Crystal	System	Theory	Remark	First-neighbour distance of the Co atom [Å]
Co_i in amorphous SnO2	charge +3, mean over cells' lowest sites	DFT-r2SCAN	this method missed its lab check; a learned potential made the glass	1.84
an extra Co atom in amorphous HfAl2O5	charge +1, mean over cells' lowest sites	DFT-r2SCAN	this method missed its lab check; a learned potential made the glass	1.96